Computed values

Compound & Symmetry & System & Method & Remark & Result \\
\hline
ZrIrSn & P-62m & r2SCAN structure & r²SCAN with spin–orbit coupling + Boltzmann transport with a constant mean free path & the same calculation in r2SCAN missed its lab check; so anisotropic that a polycrystal's value can lie far from the mean; numerically unsure, as it hardly conducts in one direction & apparent carrier density from the size of the mean Hall coefficient at 295 K 0.0750 ×10²² cm⁻³ \\
SrHgSn & P6$_3$mc, #186 & r2SCAN-optimized geometry & HSE06 + Boltzmann transport with a constant mean free path & the same calculation in r2SCAN missed its lab check; its Fermi surface is small, so slight doping could change this greatly & apparent carrier density from the size of the mean Hall coefficient at 295 K 0.0749 ×10²² cm⁻³; Hall mobility at 295 K per nm of mean free path 4.62 cm²/(V s) \\
LiAg2Ge & Fm-3m & r2SCAN structure & HSE06 + Boltzmann transport with a constant mean free path & the same calculation in r2SCAN missed its lab check & apparent carrier density from the size of the mean Hall coefficient at 295 K 3.03 ×10²² cm⁻³; Hall mobility at 295 K per nm of mean free path 1.77 cm²/(V s) \\
YRh$_5$ & P6/mmm, #191 & r2SCAN-optimized geometry & r²SCAN + Boltzmann transport with a constant mean free path & this method missed its lab check; the bands' parts of the mean Hall coefficient nearly cancel, so unequal scattering could change even its sign & apparent carrier density from the size of the mean Hall coefficient at 295 K 8.17 ×10²² cm⁻³; Hall mobility at 295 K per nm of mean free path 1.06 cm²/(V s) \\